CaInFeF6 [P312] was studied in BLYP, where its net magnetic moment equals 0.6 μB/atom.
LaMnFeGe$_{2}$ (lanthanum manganese iron germanide) [I$\bar{4}$m2, no. 119] was studied in LAK, where its net magnetic moment equals 1.3 μB/atom.
MgHfNiZn intermetallic [F$\bar{4}$3m, no. 216] (at the lattice parameters of MgHfPtZn) was studied in DFT-r2SCAN, where its net magnetic moment equals 0.0 μB/atom.
Within DFT-HSE06, NaTiFeBiO6 [R3] is found to have a net magnetic moment of 0.4 μB/atom.
D019 WCo$_{3}$ (ε$_{biax}$ = +3% in the (10$\bar{1}$0) plane) was studied in optB88-vdW, where its net magnetic moment equals 0.2 μB/atom.
Within DFT-HSE06, InGeCrF6 [P3] (on the lattice of InSnCrF6) is found to have a net magnetic moment of 0.3 μB/atom.
Within r²SCAN+rVV10, BaIrAsO6 [P312] is found to have a net magnetic moment of 0.2 μB/atom.
Within BEEF-vdW, TaFe$_{2}$Rh intermetallic [I4/mmm, no. 139] (at the lattice parameters of CrFe$_{2}$Rh) is found to have a net magnetic moment of 1.0 μB/atom.
MoMn5 [C2/m] was studied in vdW-DF-cx, where its net magnetic moment equals 0.8 μB/atom.
Within DFT (LDA), AgCo$_{7}$ intermetallic [P4/mmm, no. 123] is found to have a net magnetic moment of 1.4 μB/atom.
Within PBEsol+U, CaFeOS [P21] (+2.4% biaxial strain in the (100) plane) is found to have a net magnetic moment of 0.0 μB/atom.
HfFe$_{4}$Pd intermetallic [F$\bar{4}$3m, no. 216] was studied in WC, where its net magnetic moment equals 1.3 μB/atom.
Experiment gives Fe3Al (Fm-3m) a saturation moment per atom of 1.3 μB. Within SCAN, D03 triiron aluminide is found to have a net magnetic moment of 1.9 μB/atom.
Within PBEsol+SOC, AlNiF$_{6}$ (aluminum nickel fluoride) [R$\bar{3}$, no. 148] is found to have a net magnetic moment of 0.1 μB/atom.
Within PBEsol+SOC, CoPt$_{5}$ intermetallic [P4/mmm, no. 123] is found to have a net magnetic moment of 0.5 μB/atom.
D022 VPd$_{3}$ [I4/mmm, no. 139] (ε$_{biax}$ = +1% in the (001) plane) was studied in HISS, where its net magnetic moment equals 0.7 μB/atom.
Within HSE12s, HfPtNi$_{2}$ intermetallic [P4/mmm, no. 123] (at the lattice parameters of HfPtPd$_{2}$) is found to have a net magnetic moment of 0.0 μB/atom.
Within DFT-HSE06, AgCuF$_{6}$ (silver copper fluoride) [P312, no. 149] (+2.4% [11$\bar{2}$0]/[1$\bar{1}$00] shear strain) is found to have a net magnetic moment of 0.0 μB/atom.
CaVBr5Cl [P1] was studied in DFT-r2SCAN, where its net magnetic moment equals 0.1 μB/atom.
PdV intermetallic [Pm$\bar{3}$m, no. 221] was studied in DFT-r2SCAN, where its net magnetic moment equals 1.4 μB/atom.
Within DFT-r2SCAN, Mn$_{2}$FeGe$_{3}$ (manganese iron germanide) [Cmmm, no. 65] is found to have a net magnetic moment of 1.0 μB/atom.
NiCu$_{3}$ intermetallic [Pm$\bar{3}$m, no. 221] (at the lattice parameters of PtCu$_{3}$) was studied in DFT-PBEsol, where its net magnetic moment equals 0.0 μB/atom.
Cr2P2O7 [C2/m] was studied in rev-vdW-DF2+U (remark: not the ground state), where its net magnetic moment equals 0.7 μB/atom.
Within DFT-PBEsol, Sr$_{4}$MnCuO$_{6}$ (strontium manganese copper oxide) [C2/m, no. 12] is found to have a net magnetic moment of 0.3 μB/atom.